Computed values

monoclinic HfO2 (P21/c), Br on O's site, in its lowest form at each charge
functional: r2SCAN
remark: not checked against measurements
lowest principal value of the elastic dipole (positive if it expands the crystal) (charge +1, Fermi level at the valence band top): -0.6 eV
middle principal value of the elastic dipole (positive if it expands the crystal) (charge +1, Fermi level at the valence band top): 9.4 eV
highest principal value of the elastic dipole (positive if it expands the crystal) (charge +1, Fermi level at the valence band top): 29.1 eV

4H-SiC, Au_{Si} defect, in its lowest form at each charge
functional: HSE06
remark: not checked against measurements
lowest principal value of the elastic dipole (positive if it expands the crystal) (charge +1, Fermi level at the valence band top): 7.8 eV
middle principal value of the elastic dipole (positive if it expands the crystal) (charge +1, Fermi level at the valence band top): 11.9 eV
highest principal value of the elastic dipole (positive if it expands the crystal) (charge +1, Fermi level at the valence band top): 15.4 eV

AlN, Oᵢ defect, in its lowest form at each charge
functional: HSE06
remark: not checked against measurements
lowest principal value of the elastic dipole (positive if it expands the crystal) (charge -2, Fermi level at the valence band top): 3.1 eV
middle principal value of the elastic dipole (positive if it expands the crystal) (charge -2, Fermi level at the valence band top): 20.8 eV
highest principal value of the elastic dipole (positive if it expands the crystal) (charge -2, Fermi level at the valence band top): 20.8 eV

GaN, Mgᵢ defect, in the lowest form on its migration path
functional: HSE06
remark: a rival form or path lies close; not checked against measurements
lowest principal value of the elastic dipole (positive if it expands the crystal) (charge +2, Fermi level at the valence band top): 7.7 eV
middle principal value of the elastic dipole (positive if it expands the crystal) (charge +2, Fermi level at the valence band top): 16.5 eV
highest principal value of the elastic dipole (positive if it expands the crystal) (charge +2, Fermi level at the valence band top): 16.5 eV

c-BN, Cu substitutional on B, lowest formation energy configuration for each q
functional: DD-r2SCAN
remark: not checked against measurements
lowest principal value of the elastic dipole (positive if it expands the crystal) (charge -1, Fermi level at the valence band top): 19.3 eV
middle principal value of the elastic dipole (positive if it expands the crystal) (charge -1, Fermi level at the valence band top): 26.7 eV
highest principal value of the elastic dipole (positive if it expands the crystal) (charge -1, Fermi level at the valence band top): 26.7 eV

diamond (C), O_{C} defect, in its lowest form at each charge
functional: r2SCAN
lowest principal value of the elastic dipole (positive if it expands the crystal) (charge -1, Fermi level at the valence band top): -3.6 eV
middle principal value of the elastic dipole (positive if it expands the crystal) (charge -1, Fermi level at the valence band top): 17.6 eV
highest principal value of the elastic dipole (positive if it expands the crystal) (charge -1, Fermi level at the valence band top): 27.4 eV

Si, Ptᵢ defect, in the lowest form on its migration path
functional: PBEsol
remark: the same calculation in r2SCAN missed its lab check
lowest principal value of the elastic dipole (positive if it expands the crystal) (charge 0): 6.6 eV
middle principal value of the elastic dipole (positive if it expands the crystal) (charge 0): 7.8 eV
highest principal value of the elastic dipole (positive if it expands the crystal) (charge 0): 7.8 eV

monoclinic Ga₂O₃, Oᵢ–Ti_{Ga} complex, in its lowest form at each charge
functional: HSE06
remark: not checked against measurements
lowest principal value of the elastic dipole (positive if it expands the crystal) (charge -1, Fermi level at the valence band top): 9.5 eV
middle principal value of the elastic dipole (positive if it expands the crystal) (charge -1, Fermi level at the valence band top): 16.4 eV
highest principal value of the elastic dipole (positive if it expands the crystal) (charge -1, Fermi level at the valence band top): 16.6 eV

quartz (SiO₂) (#154), Feᵢ defect, in its lowest form at each charge
functional: HSE06
remark: the supercell may bias an open shell's anisotropy; not checked against measurements
lowest principal value of the elastic dipole (positive if it expands the crystal) (charge +1, Fermi level at the valence band top): 1.0 eV
middle principal value of the elastic dipole (positive if it expands the crystal) (charge +1, Fermi level at the valence band top): 1.5 eV
highest principal value of the elastic dipole (positive if it expands the crystal) (charge +1, Fermi level at the valence band top): 4.5 eV

beta-Si3N4 (P63/m), B on Si's site next to B on Si's site, in its lowest form at each charge
functional: HSE06
remark: the supercell may bias an open shell's anisotropy; not checked against measurements
lowest principal value of the elastic dipole (positive if it expands the crystal) (charge -1, Fermi level at the valence band top): -25.5 eV
middle principal value of the elastic dipole (positive if it expands the crystal) (charge -1, Fermi level at the valence band top): -20.4 eV
highest principal value of the elastic dipole (positive if it expands the crystal) (charge -1, Fermi level at the valence band top): -18.9 eV

NiSi₂ (#225), Va_{Si}–P_{Si} complex, in the lowest form on its migration path
functional: PBEsol
remark: not checked against measurements
lowest principal value of the elastic dipole (positive if it expands the crystal): -10.3 eV
middle principal value of the elastic dipole (positive if it expands the crystal): -9.4 eV
highest principal value of the elastic dipole (positive if it expands the crystal): -8.4 eV

α-Al2O3 (R-3c), Ni on Al's site, in its lowest form at each charge
functional: HSE06
remark: the supercell may bias an open shell's anisotropy; not checked against measurements
lowest principal value of the elastic dipole (positive if it expands the crystal) (charge 0): -0.3 eV
middle principal value of the elastic dipole (positive if it expands the crystal) (charge 0): 0.1 eV
highest principal value of the elastic dipole (positive if it expands the crystal) (charge 0): 6.4 eV